When the reaction OH* + MeOH → OMe* + H2O (surface group's replacement) on hydroxylated m-HfO₂(1̄11) with 2.3 terminal and 2.3 bridging OH per nm² (computational cell spanning 1.31 nm^2) is calculated with HSE06-D3(BJ)//r²SCAN+rVV10, the calculated HOMO–LUMO gap of the thin slab before reaction (including surface states) is 5.93 eV, the E_HOMO − E_vac of the slab before the reaction step is -7.76 eV, the vacuum-aligned lowest empty level of the slab before the surface reaction is -1.83 eV, the calculated E_gap (thin slab, incl. surface states, after reaction, any gas product removed) is 5.48 eV, the highest occupied orbital energy E_HOMO of the reacted slab (vacuum level at zero, any gaseous product desorbed) is -7.06 eV and the vacuum-aligned lowest empty level of the slab after reaction and purge of any gaseous product is -1.58 eV.

We ran r²SCAN+rVV10 on the etch step (*Ge)(*Si)(*SiCl)GeCl + H(g) → (*Ge)(*Si)GeHCl + *SiCl• (H• breaking the Ge-Si dimer bond, from the Ge side) on Si0.5Ge0.5(100)-(2×1), with one Cl on each dimer atom (at a site with one Ge that starts bonded to Cl at 2.16, Si at 2.41, Si at 2.47 and Ge at 2.44 Å, whose 2.47 Å bond breaks, 1.22 nm² cell) (remark: its k-points omit Γ, so the gap may be too wide; one random arrangement of the alloy) and found that its calculated HOMO–LUMO gap of the thin slab before the step, including surface states is 1.48 eV and its calculated thin-slab energy gap with the products still on the surface, taking surface states into account is 0.99 eV.

When the etch step (*Ge)SiBr3 + HCl(g) → *GeH + SiBr3Cl(g) (HCl breaking the last Si-Ge back bond) on Ge(111), with one H on each top Ge atom (1.25 nm² cell) is calculated with HSE06-D3(BJ)//r²SCAN+rVV10 (remark: its k-points omit Γ, so the gap may be too wide), the calculated HOMO–LUMO gap of the thin slab before the step, including surface states is 1.82 eV, the E_HOMO − E_vac of the slab before reaction is -5.15 eV, the LUMO level of the slab before the etch step (E_vac = 0) is -3.33 eV, the calculated thin-slab band gap including surface states at the transition state is 1.39 eV, the calculated gap between the highest occupied and lowest unoccupied levels of the thin slab, surface states included, after the step and loss of any gaseous product is 1.82 eV and the top of the slab's occupied states relative to vacuum at the end of the step, with any evolved gas removed is -4.87 eV.

When the reaction Mg-O-H* + Sn(NMe2)4 → Mg-O-Sn(NMe2)3* + HNMe2 (next cycle's ligand exchange; following O-H* + MgCp2 → O-Mg(C5H5)* + CpH and then O-Mg(C5H5)* + H2O → O-Mg(OH)* + CpH; the grafted Mg is bonded to two O and one OH of the surface) on SiO₂(101) (α-cristobalite, 4.9 single silanols/nm²) (computational cell spanning 1.63 nm^2) is calculated with HSE06-D3(BJ)//r²SCAN+rVV10 (remark: the reference surface relaxed to a lower form; the starting fragment isn't quite the equation's), the calculated HOMO–LUMO gap of the thin slab before reaction (including surface states) is 6.62 eV, the E_HOMO − E_vac of the slab before the reaction step is -7.91 eV, the vacuum-aligned lowest empty level of the slab before the surface reaction is -1.29 eV, the calculated E_gap (thin slab, incl. surface states, after reaction, any gas product removed) is 4.37 eV, the highest occupied orbital energy E_HOMO of the reacted slab (vacuum level at zero, any gaseous product desorbed) is -5.48 eV and the vacuum-aligned lowest empty level of the slab after reaction and purge of any gaseous product is -1.11 eV.